DFT results

crystal; space group; functional; result
Sc2Fe3Ge; P63/mmc; DFT-r2SCAN; "highest spin moment in any atom-centred sphere 2.47 Bohr magnetons; energy of the lowest competing magnetic order relative to the lowest altermagnetic order -328 meV per magnetic atom"
Ba₂SrV₂O₈; #166; DFT-r2SCAN; atomic volume 15.4 Å^3/atom
InTeBr; #14; DFT-r2SCAN; electronic band gap at the r2SCAN level without SOC 2.11 eV
RbKRhCl₆; #149; r2SCAN+rVV10; "in-plane electron effective mass m*_ab 12 m_0; conduction-band effective mass along c 21 m_0"
RbHgPuSe₃; #63; r2SCAN+rVV10; "VBM offset between the two spin channels 1.16 eV; energy separation between the spin-up and spin-down conduction band minima 0.14 eV"
Au3Ge2; Cmcm; DFT-r2SCAN; calculated bandgap energy 0.00 eV
CeCoSnH₂; #194; DFT-HSE06; calculated bandgap energy 0.00 eV
CrAl2; Pnma; DFT-r2SCAN; "lightness (L*) 80; CIE 1976 a* coordinate 2; CIELAB yellow-blue coordinate b* 3; CIELAB chroma C* 4"
EuAl; #59; DFT-r2SCAN; bulk modulus B 39 GPa
Cs₄HgSb₂; #166; r2SCAN+rVV10; "C11 18.3 GPa; C12 8.7 GPa; C13 6.5 GPa; C33 28.3 GPa; C44 2.7 GPa; C14 0.1 GPa"
CeCoC₂; #9; DFT-r2SCAN; "NN C–C separation 1.38 Å; distance between the nearest cobalt and carbon atoms 1.93 Å; distance between the nearest cerium and carbon atoms 2.67 Å"
RbMn₂Br₆; #12; r2SCAN+U+rVV10; "distance between the nearest manganese and bromine atoms 2.48 Å; distance between the nearest rubidium and bromine atoms 3.39 Å"
Pd₂AuBi; #225; DFT-r2SCAN; "real part of the dielectric function at 633 nm 1.3; imaginary part of the dielectric function at 633 nm 21"
VFe₁₄Si; #65; DFT-r2SCAN; "NN Fe–Fe separation 2.46 Å; distance between the nearest iron and silicon atoms 2.48 Å; distance between the nearest vanadium and iron atoms 2.48 Å"
Hf₃Cu₄Sn₄; #121; DFT-r2SCAN; "distance between the nearest copper and tin atoms 2.61 Å; distance between the nearest hafnium and copper atoms 2.62 Å"
SrCuCoF₆; #5; r2SCAN+U; atomic volume 14.2 Å^3/atom